DFT results

Q: What does HSE12 give for Ir4NiPd3Si4 (iridium nickel palladium silicide) [I-42m]?
A: The computed electronic band gap is 0.00 eV.

Task: estimate the r²SCAN result for the Cu-Pt compound CuPt [P4/nmm].
Answer: lowest ω_opt(Γ) (< 0 if imaginary) 86.59 cm^-1